DFT results

4H-CSi, substitutional B impurity at the C site, 4H phase, +1 charge state, spin-1 state, on the C k site, near-Cs symmetry / r2SCAN on HSE06 geometries (remark: such values missed their lab check; the ground state is unsure; not corrected for spin contamination; values under 150 MHz may be the supercell's) / DSS 2510 MHz / unsigned ZFS E value (electron spin dipolar term only) 17 MHz
cubic C (Fd-3m), F on a lattice site, -1 charge state, spin-1, near-C_3v symmetry / r2SCAN on HSE06 geometries (remark: such values missed their lab check; not corrected for spin contamination) / DSS 3375 MHz / unsigned ZFS E value (electron spin dipolar term only) 0.00 MHz
MgO, substitutional C impurity at the O site, charge: +1 e, spin state: S = 3/2, approximate point group: m-3m (Oh) / r2SCAN on HSE06 geometries (remark: such values missed their lab check; not corrected for spin contamination; values under 150 MHz may be the supercell's) / DSS -1 MHz / unsigned ZFS E value (electron spin dipolar term only) 0.00 MHz
c-In2O3, substitutional Mg impurity at the In site adjacent to an In vacancy, charge 0, spin 1, on the In site with 6 O at a mean 2.18 Å and the In site with 6 O at a mean 2.19 Å, about C1 symmetry / DD-PBE0 on HSE06 geometries (remark: such values missed their lab check; not corrected for spin contamination) / DSS 55336 MHz / unsigned ZFS E value (electron spin dipolar term only) 375 MHz
anatase TiO2 (I41/amd), vacancy of Ti, charge 0, spin 1, about C1 symmetry / DFT-HSE06 (remark: such values missed their lab check; the state is in doubt; not corrected for spin contamination; values under 150 MHz may be the supercell's) / DSS 57268 MHz / unsigned ZFS E value (electron spin dipolar term only) 105 MHz